Computed values

At the LAK on r2SCAN geometries level, an O atom (bonded to 1 In, 1 Ga and 2 Zn; to 1 In and 3 Zn without the defect; 3.42 Å from the defect) at interstitial H (charge -1; as a hydroxyl; nearest metals Zn at 2.5 Å, Zn at 2.6 Å, Ga at 2.7 Å, Zn at 2.8 Å and Ga at 3.2 Å) in amorphous InGaZnO4 (cooled at 3 K/ps) (remark: such values missed their lab check; a learned potential made the glass; metals trap two of the electrons, and in HSE06 such forms are almost never as stable as charge +1; includes a lasting rearrangement of the glass) shows a C_Q (e²qQ/h) of ¹⁷O of -2.18 MHz.